DFT results

Compound  Symmetry  Functional  Formation energy [eV/atom]
Al3P2Sb  I-4m2  GGA-PBEsol  -0.36
Cd3Hg3Se5Te  P3m1  PET-OMAD-S (machine-learned potential)  -0.36